| formula | case | functional | remark | minimum segregation energy over all sites, relative to a substitutional site in bulk WSi2 (negative if bound) [eV] |
|---|---|---|---|---|
| WSi2 (C11b), (103)[010] symmetric tilt GB, Al on Si site | one solute atom per 1.00 nm² | RPBE | not checked against measurements | -0.30 |